DFT results

Formula & Space group & Functional & Harmonic mean of the directional hole effective masses [m_0] \\
\hline
CdS$_7$V$_2$Zn & C2 & GGA-PBEsol & 1.102 \\